Computed values

amorphous Si2N2O surface with 1.7 NH2/nm², 3.4 OH/nm² and 3.4 NH/nm², etch step (*NH)2(*O)Si(OH) + HF(g) + H2O(g) → (*NH)2SiF(OH) + *OH + H2O(g) (HF breaking the Si-O back bond, with H2O as the proton's relay), fourfold-coordinated Si, initially 1.62/1.66 Å from its O neighbors and 1.70/1.73 Å from its N neighbors, 1.66 Å bond dissociates, 1.18 nm² simulation cell | r2SCAN+rVV10 (remark: its edge-sharing tetrahedra may be unusually reactive; one patch of a glass that a learned potential made; one site of one small amorphous model; the surface is metastable, as it has a lower form) | r(Si–F) (newly formed bond, product): 1.59 Å | r(O–H) (newly formed bond, product): 0.99 Å
amorphous SiO2 with 1.4 free OH per nm², etch step (*O)2SiF2 + HF(g) + H2O(g) → (*O)SiF3 + *OH + H2O(g) (HF breaking the Si-O back bond, with H2O as the proton's relay; once the site has reacted with 1 HF), at the Si that starts bonded to F at 1.58, F at 1.58, O at 1.59 and O at 1.61 Å, whose 1.61 Å bond breaks, 1.45 nm² cell | r2SCAN+rVV10 (remark: one patch of a glass that a learned potential made; one site of one small amorphous model; other bonds change too; the surface is metastable, as it has a lower form) | r(Si–F) (newly formed bond, product): 1.56 Å | r(O–H) (newly formed bond, product): 0.97 Å
(0001) face of β-Si3N4 carrying 6.0 Si–H and 6.0 NH per nm², etch step (*N)2(*NH)SiH + HF(g) → (*N)2SiHF···*NH2 (HF adding across the Si-N back bond (to *NH)), 1.50 nm² supercell | r2SCAN+rVV10 | r(Si–F) (newly formed bond, product): 1.68 Å | r(N–H) (newly formed bond, product): 1.02 Å